First-principles data

formula, case, method, remark, total nitrogen spin population [electrons], total sulfur spin population [electrons], total silicon spin population [electrons]
c-silicon, "substitutional sulfur neighboring substitutional nitrogen (S(Si)–N(Si)), q = 0, S = 1/2, approximately C_3v symmetry", r²SCAN on HSE06 geometries, the cell is far too small for this state; sensitive to the k-mesh, 0.02, 0.03, 0.96